Ca2MgBiSb (space group Cmc21, No. 36), holes | r2SCAN+SOC (remark: The undoped crystal's own electrons and holes change the coefficient by 10 μV/K or more up to 10¹⁹ per cm³ at 600 K and up to 10¹⁹ at 900 K, and the second set's often at heavier doping and lower temperature too. Those values hang on the gap, and on giving electrons and holes the same relaxation time. r2SCAN usually makes a gap too narrow. HSE06 gives these bands a gap of 0.35 eV) | Seebeck coefficient at 900 K and a carrier concentration of 1e+18 cm⁻³: 7 μV/K | Seebeck coefficient at 900 K and a carrier concentration of 1e+19 cm⁻³: 151 μV/K | Seebeck coefficient at 900 K and a carrier concentration of 1e+20 cm⁻³: 146 μV/K
BiO(NO3) (bismuthyl nitrate) (space group Aem2, No. 39) | r2SCAN+rVV10 and r2SCAN | effective e33 along the optimum direction: 1.85 C/m2 | maximum d33 over all directions: 24.3 pC/N | maximum shear piezoelectric response d_shear: 39.1 pC/N | hydrostatic d coefficient magnitude: 23.6 pC/N | effective g33 along the optimum direction: 110 mV m/N | max. coupling kt²: 21.4 %
Li5GaS4 (space group P21/m), holes | r2SCAN+SOC | Seebeck coefficient at 300 K and a carrier concentration of 1e+18 cm⁻³: 525 μV/K | Seebeck coefficient at 300 K and a carrier concentration of 1e+19 cm⁻³: 328 μV/K | Seebeck coefficient at 300 K and a carrier concentration of 1e+20 cm⁻³: 146 μV/K | Seebeck coefficient at 300 K and a carrier concentration of 1e+21 cm⁻³: 47 μV/K
Ca2NbWO6 (space group P21/c), at 300 K | r2SCAN+U | ω at 50% κph accumulation: 71 1/cm | ω at 90% κph accumulation: 191 1/cm
manganese cordierite Mn2Al4Si5O18 | r2SCAN+U | formation energy relative to the convex hull: 11 meV per atom | theoretical density: 2.67 g/cm3 [experimental value: Mn2Al4Si5O18 (indialite (beryl type), P6/mcc): density 2.706 g/cm³ (298 K, X-ray diffraction)]
Tl4GeS4 (space group Cc, No. 9) | r2SCAN+SOC | intrinsic Seebeck coefficient along the direction of highest electrical conductivity at 900 K: 30 μV/K | undoped Seebeck coefficient along the second-best conducting direction at 900 K: -694 μV/K | S (undoped, third-best conducting axis, 900 K): -464 μV/K
HfS2 (space group P21/m) | r2SCAN | root-mean-square displacement of Hf along one axis at 298 K: 0.077 Å | root-mean-square displacement of S along one axis at 298 K: 0.081 Å
BaMoO3 (space group P4/mmm, No. 123) | r2SCAN+U | percent a-axis strain at 1% volumetric strain: 0.37 | linear strain along c (%) per 1% increase in volume: 0.26